We ran r2SCAN+rVV10 on Pt2La5O12 (C2/m, monoclinic) and found that its formation energy is -2.76 eV per atom. We ran r2SCAN on ScSbSe (P4/nmm, tetragonal) and found that its density is 5.59 g/cm³, its energy above competing phases is 103 meV/atom, its cohesive energy is 4.27 eV/atom and its states at Fermi level is 0.42 per eV per atom. We ran r2SCAN on ScAgBa2O4(110) (P4/mmm, tetragonal) and found that its surface energy is 0.84 J/m². We ran HSE06 on Fe8NiLi16B7O32 (C2, monoclinic) and found that its density is 3.26 g/cm³ and its energy above competing phases is 49 meV/atom. When Zr3SiC(010) (Cmcm, orthorhombic) (slab: large) is calculated with r2SCAN, the adsorption energy of H by r2SCAN is -1.06 eV. We ran RPA on RPBE's orbitals, for r2SCAN's lowest face on Y2CoAl4Ge2 (I4/mmm) and found that its surface energy by the RPA is 1.17 J/m². We ran harmonic phonons (r2SCAN+U+rVV10, with PBEsol+U's Born charges) on CrMnSeO6 (P21212, orthorhombic) and found that its lowest optical phonon at Γ (negative if imaginary) by r2SCAN+U is -191 cm⁻¹, its highest phonon at Γ without the LO shift by r2SCAN+U is 1030 cm⁻¹, its lowest phonon among the waves that double the cell (negative if imaginary) by r2SCAN+U is -192 cm⁻¹, its most imaginary phonon (negative, or 0 if there is none) by r2SCAN+U is -192 cm⁻¹ and its top of the phonon spectrum by r2SCAN+U is 1042 cm⁻¹. When AlZnSbS (R3m, rhombohedral) is calculated with r2SCAN, the shear modulus is 31 GPa and the Young's modulus is 80 GPa.